Calculated properties

Compound & Space group & Case & Functional & Result \\
\hline
PtSe$_2$ & R$\bar{3}$m & free-standing 2D crystal, number of layers: 2 & HSE06+D3 & conduction band minimum below the vacuum level 4.27 eV \\
Ga$_3$Al$_2$P$_3$Sb$_2$ & R3m & germanium dopant on an aluminum site (next to 4 P), 25% Ge substitution & rVV10 & mean density of states in a window of roughly ±0.4 eV centred on E$_F$ 0.111 states/eV per atom \\
ZrTiPd$_6$ & P6$_3$/mmc & - & DFT (PBEsol) & elastic constant C$_{33}$ 350.8 GPa; elastic constant C$_{44}$ 77.77 GPa; highest Γ-point phonon frequency of the simulation cell 224.8 1/cm; ΔH$_{mix}$ relative to TiPd$_3$ (P63/mmc) and ZrPd$_3$ (P63/mmc) 9.696 meV atom⁻¹; Hill-averaged Poisson ratio 0.301; polycrystalline longitudinal elastic wave velocity v$_l$ 5.505 km s⁻¹ \\
Ti$_3$Zn$_3$N & Fd$\bar{3}$m & hafnium dopant on a titanium site, substitution level 1/12 & MACE-MPA-0 (machine-learned potential) & substitution energy 0.15 eV \\